As measured, unstrained GaAs (cubic, F-43m) has a density of 5.35 g/cm³. When zinc-blende GaAs in F-43m (+1.5% uniaxial strain along [110]) is calculated with PBE, the density is 5.018 g/cm³, the mean distance to the nearest neighbour is 2.489 Å, the shortest distance from As to its first shell of neighbours is 2.489 Å, the longest distance from As to its first shell of neighbours is 2.503 Å and the mean transverse strain is -0.319 %. When NbS4Te4W3 in Pm, monoclinic (-2.4% biaxial strain in the (010) plane) is calculated with optB86b-vdW, the density of states within about 0.4 eV of the Fermi level is 0.338 states/eV per atom. We ran r²SCAN on ZrTa5C6 in P-3m1 (-1% biaxial strain in the (0001) plane) and found that its density of states within about 0.4 eV of the Fermi level is 0.283 states/eV per atom, its energy relative to the unstrained cell is 4.626 meV/atom and its mean in-plane stress, positive in tension is -6.559 GPa. Measurements on Ni (fcc, Fm-3m) find a saturation moment per atom of 0.6 μB. When hcp Ni in P63/mmc is calculated with r²SCAN, the magnetic moment is 0.72 μB/atom.